VRh2Pd [P4/mmm, No. 123]; r2SCAN meta-GGA; ab-plane electron-phonon resistivity at 300 K: 25.86 uOhm cm; phonon resistivity ρph parallel to c at T = 300 K: 27.66 uOhm cm; EPC constant λ: 0.526; average distance an electron travels between collisions at 300 K: 3.995 nm
CaScS2 [P63/mmc, No. 194], on the lattice of CaYS2; r2SCAN meta-GGA; ab-plane electron-phonon resistivity at 300 K: 45.01 uOhm cm; phonon resistivity ρph parallel to c at T = 300 K: 48.21 uOhm cm; EPC constant λ: 0.409; average distance an electron travels between collisions at 300 K: 4.229 nm
Ti2Zn2InGa [P-6m2]; r2SCAN meta-GGA (remark: doubtful); ab-plane electron-phonon resistivity at 300 K: 48.10 uOhm cm; phonon resistivity ρph parallel to c at T = 300 K: 37.35 uOhm cm; EPC constant λ: 0.105; average distance an electron travels between collisions at 300 K: 14.69 nm
W3TiC2Si2 [P3m1, No. 156]; r2SCAN meta-GGA; ab-plane electron-phonon resistivity at 300 K: 66.70 uOhm cm; phonon resistivity ρph parallel to c at T = 300 K: 107.1 uOhm cm; EPC constant λ: 1.463; average distance an electron travels between collisions at 300 K: 2.041 nm
yttrium monotelluride [P4/nmm, No. 129], on the lattice of ScTe; DFT (PBEsol); ab-plane electron-phonon resistivity at 300 K: 13.99 uOhm cm; phonon resistivity ρph parallel to c at T = 300 K: 44.67 uOhm cm; EPC constant λ: 0.304; average distance an electron travels between collisions at 300 K: 9.520 nm
BaCuInSn [R3m, No. 160]; r2SCAN meta-GGA; ab-plane electron-phonon resistivity at 300 K: 30.74 uOhm cm; phonon resistivity ρph parallel to c at T = 300 K: 107.1 uOhm cm; EPC constant λ: 0.351; average distance an electron travels between collisions at 300 K: 9.074 nm
TaZnAl [P4/nmm], on the lattice of TaAuAl; r2SCAN meta-GGA; ab-plane electron-phonon resistivity at 300 K: 21.24 uOhm cm; phonon resistivity ρph parallel to c at T = 300 K: 51.46 uOhm cm; EPC constant λ: 0.562; average distance an electron travels between collisions at 300 K: 5.088 nm
BaSrGa4 [P6/mmm, No. 191]; DFT (PBEsol); ab-plane electron-phonon resistivity at 300 K: 49.88 uOhm cm; phonon resistivity ρph parallel to c at T = 300 K: 217.3 uOhm cm; EPC constant λ: 0.512; average distance an electron travels between collisions at 300 K: 3.537 nm
V4GaC2P [P-6m2]; r2SCAN meta-GGA; ab-plane electron-phonon resistivity at 300 K: 21.25 uOhm cm; phonon resistivity ρph parallel to c at T = 300 K: 77.96 uOhm cm; EPC constant λ: 0.292; average distance an electron travels between collisions at 300 K: 6.571 nm
IrAl6Si2 [P-62m, No. 189]; r2SCAN meta-GGA; ab-plane electron-phonon resistivity at 300 K: 19.49 uOhm cm; phonon resistivity ρph parallel to c at T = 300 K: 8.640 uOhm cm; EPC constant λ: 0.321; average distance an electron travels between collisions at 300 K: 14.21 nm
Ba2AlAu [P3m1, No. 156], on the lattice of Ba2MgAu; DFT (PBEsol); ab-plane electron-phonon resistivity at 300 K: 146.3 uOhm cm; phonon resistivity ρph parallel to c at T = 300 K: 220.6 uOhm cm; EPC constant λ: 0.929; average distance an electron travels between collisions at 300 K: 1.973 nm
SrAuPtSi2 [I-4m2], on the lattice of SrAuCuSi2; r2SCAN meta-GGA; ab-plane electron-phonon resistivity at 300 K: 33.59 uOhm cm; phonon resistivity ρph parallel to c at T = 300 K: 22.85 uOhm cm; EPC constant λ: 0.679; average distance an electron travels between collisions at 300 K: 5.248 nm
Hf4Si2CN [P-3m1]; r2SCAN meta-GGA; ab-plane electron-phonon resistivity at 300 K: 20.52 uOhm cm; phonon resistivity ρph parallel to c at T = 300 K: 32.01 uOhm cm; EPC constant λ: 0.607; average distance an electron travels between collisions at 300 K: 5.516 nm
Ti2CO [R3m, No. 160]; r2SCAN meta-GGA (remark: doubtful); ab-plane electron-phonon resistivity at 300 K: 31.86 uOhm cm; phonon resistivity ρph parallel to c at T = 300 K: 71.26 uOhm cm; EPC constant λ: 0.161; average distance an electron travels between collisions at 300 K: 10.52 nm
Mo3Si4 [I4/mmm, No. 139]; r2SCAN meta-GGA; ab-plane electron-phonon resistivity at 300 K: 36.09 uOhm cm; phonon resistivity ρph parallel to c at T = 300 K: 40.29 uOhm cm; EPC constant λ: 0.185; average distance an electron travels between collisions at 300 K: 10.46 nm
TiTa3V2N6 [R32, No. 155]; r2SCAN meta-GGA; ab-plane electron-phonon resistivity at 300 K: 59.54 uOhm cm; phonon resistivity ρph parallel to c at T = 300 K: 31.06 uOhm cm; EPC constant λ: 0.300; average distance an electron travels between collisions at 300 K: 4.846 nm
LuZrPSe [R3m, No. 160], on the lattice of ScZrPSe; r2SCAN meta-GGA; ab-plane electron-phonon resistivity at 300 K: 37.71 uOhm cm; phonon resistivity ρph parallel to c at T = 300 K: 103.4 uOhm cm; EPC constant λ: 0.219; average distance an electron travels between collisions at 300 K: 9.276 nm
Y2PtN2 [I4/mmm]; DFT (PBEsol) (remark: doubtful); ab-plane electron-phonon resistivity at 300 K: 33.06 uOhm cm; phonon resistivity ρph parallel to c at T = 300 K: 37.68 uOhm cm; EPC constant λ: 0.133; average distance an electron travels between collisions at 300 K: 20.09 nm
TiW [I4/mmm, No. 139]; DFT (PBEsol); ab-plane electron-phonon resistivity at 300 K: 32.87 uOhm cm; phonon resistivity ρph parallel to c at T = 300 K: 63.52 uOhm cm; EPC constant λ: 0.974; average distance an electron travels between collisions at 300 K: 1.990 nm
IrPt [P4/mmm, No. 123]; DFT (PBEsol); ab-plane electron-phonon resistivity at 300 K: 8.453 uOhm cm; phonon resistivity ρph parallel to c at T = 300 K: 7.205 uOhm cm; EPC constant λ: 0.489; average distance an electron travels between collisions at 300 K: 5.398 nm
MoRh2Al [P4/mmm, No. 123]; r2SCAN meta-GGA (remark: doubtful); ab-plane electron-phonon resistivity at 300 K: 10.84 uOhm cm; phonon resistivity ρph parallel to c at T = 300 K: 7.415 uOhm cm; EPC constant λ: 0.311; average distance an electron travels between collisions at 300 K: 21.36 nm
Ti2RuZn [P4/mmm, No. 123]; r2SCAN meta-GGA; ab-plane electron-phonon resistivity at 300 K: 25.97 uOhm cm; phonon resistivity ρph parallel to c at T = 300 K: 20.88 uOhm cm; EPC constant λ: 0.185; average distance an electron travels between collisions at 300 K: 10.02 nm
Ti3AlN2 MAX phase; r2SCAN meta-GGA; ab-plane electron-phonon resistivity at 300 K: 67.23 uOhm cm; phonon resistivity ρph parallel to c at T = 300 K: 77.06 uOhm cm; EPC constant λ: 0.566; average distance an electron travels between collisions at 300 K: 3.419 nm
NbTiB4 [P6/mmm]; r2SCAN meta-GGA; ab-plane electron-phonon resistivity at 300 K: 5.780 uOhm cm; phonon resistivity ρph parallel to c at T = 300 K: 6.163 uOhm cm; EPC constant λ: 0.313; average distance an electron travels between collisions at 300 K: 15.96 nm
TaMoC2 [P-6, No. 174], on the lattice of TaNbC2; DFT (PBEsol); ab-plane electron-phonon resistivity at 300 K: 89.20 uOhm cm; phonon resistivity ρph parallel to c at T = 300 K: 84.63 uOhm cm; EPC constant λ: 0.849; average distance an electron travels between collisions at 300 K: 2.424 nm
Zr4N3 [I4/mmm, No. 139]; r2SCAN meta-GGA; ab-plane electron-phonon resistivity at 300 K: 48.36 uOhm cm; phonon resistivity ρph parallel to c at T = 300 K: 41.45 uOhm cm; EPC constant λ: 0.781; average distance an electron travels between collisions at 300 K: 3.801 nm
SrTaIr2Al [I-4m2, No. 119], on the lattice of SrHfIr2Al; DFT (PBEsol); ab-plane electron-phonon resistivity at 300 K: 42.18 uOhm cm; phonon resistivity ρph parallel to c at T = 300 K: 51.65 uOhm cm; EPC constant λ: 0.411; average distance an electron travels between collisions at 300 K: 4.147 nm
SrZnSi [P63/mmc, No. 194]; DFT (PBEsol) (remark: doubtful); ab-plane electron-phonon resistivity at 300 K: 42.89 uOhm cm; phonon resistivity ρph parallel to c at T = 300 K: 168.0 uOhm cm; EPC constant λ: 0.205; average distance an electron travels between collisions at 300 K: 9.262 nm
TiCuGe [P4/nmm, No. 129], on the lattice of ZrCuGe; DFT (PBEsol); ab-plane electron-phonon resistivity at 300 K: 24.58 uOhm cm; phonon resistivity ρph parallel to c at T = 300 K: 25.73 uOhm cm; EPC constant λ: 0.284; average distance an electron travels between collisions at 300 K: 6.206 nm
MgHf2Sn [P4/mmm]; r2SCAN meta-GGA; ab-plane electron-phonon resistivity at 300 K: 17.78 uOhm cm; phonon resistivity ρph parallel to c at T = 300 K: 42.44 uOhm cm; EPC constant λ: 0.480; average distance an electron travels between collisions at 300 K: 5.714 nm
Zr3Nb3Ir2 [R32, No. 155], on the lattice of Ti3Nb3Ir2; DFT (PBEsol); ab-plane electron-phonon resistivity at 300 K: 25.76 uOhm cm; phonon resistivity ρph parallel to c at T = 300 K: 24.82 uOhm cm; EPC constant λ: 0.446; average distance an electron travels between collisions at 300 K: 4.724 nm
PdB4 [R-3m, No. 166]; DFT (PBEsol); ab-plane electron-phonon resistivity at 300 K: 21.59 uOhm cm; phonon resistivity ρph parallel to c at T = 300 K: 13.67 uOhm cm; EPC constant λ: 0.450; average distance an electron travels between collisions at 300 K: 9.553 nm